Calculated properties

| Crystal | Symmetry | Case | Theory | Remark | Result |
|---|---|---|---|---|---|
| ordered Ga0.8Al0.2As(100) slab | #82 | 9.1 Å thick film | DFT-PBEsol | - | ionisation energy 4.4 eV |
| CoZn4O5 | #71 | - | LAK | - | net spin moment 0.3 μB/atom |
| Ba3Sr2Ta2Nb2O15 | P3m1 | neutral Nb interstitial, 24-atom cell, from the pure elements | SevenNet-l3i5+D3(BJ) (machine-learned potential) | - | defect formation energy 2.3 eV |
| TiGeSi(001) slab | #15 | 10.9 Å thick film | DFT (LDA) | doubtful: it includes the strain energy of another functional's geometry | surface formation energy 2.1 J m⁻² |
| CdBr2 | - | Ga substituting for Cd in a sheet, 1 in 12 | PET-OMat-S (machine-learned potential) | - | substitution energy E_sub 1.1 eV |
| Ta2WSi6 | #21 | - | DFT-PBEsol | - | volume 14 Å^3/atom |
| In2AlN3 | - | thin film exposing the (100) face, thickness t ≈ 10 Å (ordered-cell indices), Sb substitution at the outermost In sites | WC | - | calculated lowest direct band-gap energy E_dir 1.920 eV |
| ordered CdSe0.875Te0.125 | #1 | - | DFT-PBE | - | cell parameter a 4.429 Å; unit-cell parameter b 7.656 Å; lattice constant c 15.10 Å |
| InAlPSb | Pm | - | DFT (LDA) | - | bulk modulus K 63 GPa |
| MgTe (magnesium telluride) | #36 | bismuth substituting for tellurium, 1-in-16 doping, with +1.5% equibiaxial strain parallel to (10-10) | DFT-PBEsol | doubtful: it includes the strain energy of another functional's geometry | substitution energy E_sub 2.5 eV |
| Ti5CN4 | #87 | tin substituting for titanium (next to 2 C and 4 N), 1 out of 15 | DFT-PBE | - | cell parameter a 6.802 Å; lattice constant c 4.295 Å; avg. dopant–NN distance (6 neighbors) 2.194 Å; relative change in mean atomic volume 2.396 % |
| NiTiTa2O8 | #44 | tungsten substituting for tantalum (site 2 of 2), 1 out of 6 | vdW-DF-C09 | - | calculated gap between the highest occupied and lowest unoccupied levels 0.000 eV |
| ordered Ge0.25Si0.75 | #5 | neutral fluorine interstitial, cell size N_atoms = 24 | HSEsol | doubtful: the step to a band edge, which was taken from another method's bands, may not hold here | calculated gap between the highest occupied and lowest unoccupied levels 0.000 eV |
| ZrNbBSi(11-20) slab | #160 | 5.1 Å thick film | PET-OMat-S (machine-learned potential) | - | surface formation energy 2.2 J m⁻² |
| A15 Mo3Ga | #223 | aluminum substituting for gallium, 1 out of 8 | DFT-r2SCAN | - | cell parameter a 4.947 Å; avg. dopant–NN distance (12 neighbors) 2.764 Å; relative change in mean atomic volume 0.033 % |
| Cd10Hg2SeSTe10 | #1 | - | DFT-PBEsol | - | volumetric mass density 6.100 g/cm3; average nearest-neighbor distance ⟨dNN⟩ 2.735 Å; cell parameter a 8.708 Å; unit-cell parameter b 9.083 Å; lattice constant c 11.70 Å; mean Se–neighbor distance (4 nearest neighbors) 2.686 Å |